Task: estimate the HSE06 result for KCdFBrCl (space group Pm).
Answer: formation energy -1.84 eV/atom